Calculated properties

C16H13IN2S [P-1] by r2SCAN+rVV10 -> field gradient Vzz (S) 18.9 ×10²¹ V/m², field gradient's asymmetry (S) 0.96, quadrupole coupling size (S) 31.7 MHz, highest NQR line (S) 18.1 MHz, field gradient Vzz (I) -2.05 ×10²¹ V/m², field gradient's asymmetry (I) 0.52